Computed values

crystal; system; theory; remark; binding energy (positive if bound) relative to interstitial H 5.3 Å into the amorphous In3GaZn2O8 (Fermi level at the VBM of amorphous In3GaZn2O8) [eV]
N_O-H complex near the a-Al2O3/a-In3GaZn2O8 interface; 0.1 Å deep in a-In3GaZn2O8, measured from interface 1; HSE06; "one site in one model; includes a wider rearrangement of the stack; its depth differs with its charge; the passivant doesn't stay bonded at the defect; an unsure charge correction; not checked against measurements"; -1.12